Computed values

Within HSE06, HfXe15N16H16O48F32 (Cm, no. 8) is found to have a calculated Eg of 2.77 eV.
stannite InZn2CuSe4 was studied in HSE06, where its calculated Eg equals 1.47 eV.
calcite-type gallium borate (non-spin-polarized) was studied in HSE06, where its calculated Eg equals 6.25 eV.
Within HSE06, Rb2HgSnS4 (I-4) (no spin) is found to have a calculated Eg of 2.34 eV.